Simulation summary

Compound & Space group & System & Functional & Remark & Result \\
\hline
PbNbO$_{3}$ & Pm$\bar{3}$m & - & DFT (PBE) & - & average DOS within approximately ±0.2 eV of the Fermi level 0.404 states/eV per atom \\
hcp Fe & P63/mmc & - & DFT (PBE) & - & average DOS within approximately ±0.2 eV of the Fermi level 1.235 states/eV per atom \\
Mg2InPO2 & I4/mmm & - & revTPSS & - & average DOS within approximately ±0.2 eV of the Fermi level 0.112 states/eV per atom \\
MoGeSi & I4mm & (001)-plane biaxial strain: -1.5% & r2SCAN+rVV10 & - & average DOS within approximately ±0.2 eV of the Fermi level 0.099 states/eV per atom \\
Ge$_{2}$SbGaTe$_{5}$ & P3m1 & +2.4% uniaxial deformation along [0001] & AM05 & - & average DOS within approximately ±0.2 eV of the Fermi level 0.317 states/eV per atom \\
Ag$_{2}$Cu$_{3}$Se$_{4}$ & P$\bar{4}$3m & (001)-plane biaxial strain: +1.6% & DFT (LDA) & doubtful & average DOS within approximately ±0.2 eV of the Fermi level 0.728 states/eV per atom \\
FeCoB & Ima2 & (001)-plane biaxial strain: -0.75% & DFT (LDA) & doubtful & average DOS within approximately ±0.2 eV of the Fermi level 0.813 states/eV per atom \\
Sc2CuSiN4 & P-6m2 & - & DFT (PBEsol) & - & average DOS within approximately ±0.2 eV of the Fermi level 0.473 states/eV per atom \\
GdB$_{6}$ & Pm$\bar{3}$m & - & DFT (PBEsol) & doubtful & average DOS within approximately ±0.2 eV of the Fermi level 0.257 states/eV per atom; spin polarization near the Fermi level -65.22 % \\
GdAgPb & P63/mmc & - & DFT (PBE) & doubtful & average DOS within approximately ±0.2 eV of the Fermi level 0.713 states/eV per atom; spin polarization near the Fermi level -41.48 % \\
TaWSe2S2 & P3m1 & - & PBE+D3(BJ) & - & average DOS within approximately ±0.2 eV of the Fermi level 0.428 states/eV per atom \\
Li4PdCdIn2 & R3m & - & DFT (PBE) & - & average DOS within approximately ±0.2 eV of the Fermi level 0.339 states/eV per atom \\
NiO & - & sheet, -1% biaxial strain in its plane & PW91 & - & average DOS within approximately ±0.2 eV of the Fermi level 0.669 states/eV per atom; spin polarization near the Fermi level -41.91 %; maximum local spin moment 0.895 Bohr magnetons \\
Cu$_{3}$SbTe$_{4}$ & R3m & pressurized to 1.5 GPa & DFT (PBE) & - & average DOS within approximately ±0.2 eV of the Fermi level 0.566 states/eV per atom \\
RuCo$_{3}$Si$_{4}$ & R3 & - & DFT (LDA) & - & average DOS within approximately ±0.2 eV of the Fermi level 0.759 states/eV per atom; maximum local spin moment 0.001 Bohr magnetons \\
MnP-type FeAs & Pnma & +2.4% biaxial strain in the (010) plane & DFT (PBE) & doubtful & average DOS within approximately ±0.2 eV of the Fermi level 0.233 states/eV per atom; total energy per atom referenced to zero strain 11.92 meV atom⁻¹ \\